crystal, symmetry, system, method, remark, result
PuOBr, P4/nmm, "(100) surface, 4.0 Å film", HSE06, -, net moment 1.7 μB per atom
V4Al5, I4/mmm, "(001) surface, 5.3 Å film", PBEsol, -, work function 4.4 eV
ScZr3Cu4 intermetallic, P4/mmm, "(110)-oriented surface, 11.3 Å film", LDA (VWN), doubtful: it includes the strain energy of another functional's geometry, surface energy 1.8 J/m²
cadmium mercury zinc telluride (Cd2Hg3Zn2Te7), Cm, "point defect V_Te⁰ (site 3 of 7), 42-atom cell", r²SCAN, -, theoretical widest gap near the Fermi level 0.262 eV; theoretical gap between filled and empty levels 0.262 eV
Ti4AgIn3 intermetallic, Fmmm, "point defect Zn_In (next to 4 Ag and 8 Ti), 1 in 12", r²SCAN, -, substitution energy 0.4 eV
KLi2AcBi2 intermetallic, P-3m1, -, r²SCAN, -, theoretical widest gap near the Fermi level 0.949 eV; theoretical gap between filled and empty levels 0.949 eV
iridium rhodium zinc silicide (IrRhZnSi), F-43m, "(110)-oriented surface, 8.4 Å film", r²SCAN, -, mean distance to the nearest neighbour 2.492 Å; distance between the film's outermost nuclei 7.107 Å; shortest distance between two atoms 2.421 Å
CuGePS(11-20) surface, R3m, 9.3 Å film, PBEsol, -, electron affinity 4.9 eV
Ge3SiC(010) surface, Cm, 3.7 Å film, HSE06, -, ionization potential 5.2 eV
rubidium lithium tungsten oxide (RbLiWO4), I-4, -, HSE06, -, energy of formation -2.3 eV per atom
rubidium telluride (Rb2Te5), C2/m, -, HSE06, -, theoretical band gap 1.0 eV
ZnSr2NAs(100) surface, P2_1/m, 6.5 Å film, PBEsol+U, -, ionization potential 2.3 eV
Ni3Cu3S8, R-3m, "Li substituting for Cu (6-fold site), 1 in 6", PBEsol, -, substitution energy -0.7 eV
indium germanide (In5Ge), -, "(010)-cut slab, about 8 Å thick, with Sn for the outermost In", PBEsol, -, mean distance to the nearest neighbour 3.047 Å; height between the outermost atoms 5.181 Å; distance from a replaced site to the nearest atom of the rest of the film 3.098 Å
Zn2Ba2PAsO, Cm, "point defect Hg_Zn (site 2 of 2), 1 in 8", TASK, -, theoretical widest gap near the Fermi level 1.590 eV; theoretical gap between filled and empty levels 1.590 eV
CdCaBaPAs(010) surface, Cmc2_1, 8.6 Å film, HSE12s, -, ionization potential 2.5 eV